First-principles data

* Ta2I2F11 (C2): r2SCAN+D3(BJ) (remark: doubtful) length of lattice vector a 13.30 Å, lattice parameter b 8.467 Å, lattice constant c 4.920 Å